According to PBEsol, Zn2ZrGeO6 (R3) has an electron effective mass of 0.34 electron masses. According to PBEsol, HfZr4V2N7 (Cm, monoclinic) has a formation energy of -1.69 eV per atom.